DFT results

[HSE06-D3(BJ) on r2SCAN+rVV10 geometries] one O atom on free-standing monolayer h-BN with a single B vacancy whose 3 rim atoms are replaced by O, at its landing site: calculated E_LUMO − E_HOMO at Γ (71 sheet atoms per periodic cell) = 5.20 eV
[HSE06-D3(BJ) on r2SCAN+rVV10 geometries] one H atom on an unsupported h-BN monolayer with a 21.8° misorientation tilt boundary of five- and seven-membered rings bearing B–B bonds, binding site reached from the upper side, the two sides of the relaxed defect differing (remark: the gap may be that of the cell's other boundary): calculated E_LUMO − E_HOMO at Γ (96 sheet atoms per periodic cell) = 2.19 eV
[r2SCAN+rVV10] one S atom on defective freestanding ML 1H-WSe2 (single Se vacancy in the top plane), where it lands from below: calculated E_LUMO − E_HOMO at Γ (80 sheet atoms per periodic cell) = 1.27 eV
[r2SCAN+rVV10] single He atom on free-standing 1H-MoS2 (monolayer), O_S substitutional defect on the upper face, weakly bound on the upper side, at its physisorption minimum: calculated E_LUMO − E_HOMO at Γ (81 sheet atoms per periodic cell) = 1.68 eV